Simulation summary

At the r2SCAN+rVV10 level, Rb3PaU2Te6 (C2/m) shows a number of electrons in occupied 5f states per U atom of 3.1, a U 5f-band center vs. EF (occupied states) of -0.92 eV, a number of electrons in occupied 5s states per Te atom of 1.7, a Te 5s-band center vs. EF (occupied states) of -11.55 eV, a number of electrons in occupied 5p states per Te atom of 4.6 and a Te 5p-band center vs. EF (occupied states) of -3.23 eV.
According to r2SCAN, Ta4N5 (I4/m) has an elastic tensor component C16 of -55.8 GPa.